First-principles data

According to ωB97X-D3(BJ), gaseous RhCp(vtms)(CO)⁺ (doublet, cation of: carbonyl(cyclopentadienyl)(vinyltrimethylsilane)rhodium) has a Hirshfeld spin population on the vinyltrimethylsilane ligand of 0.11 and a Hirshfeld spin population on the carbonyl ligand of 0.04.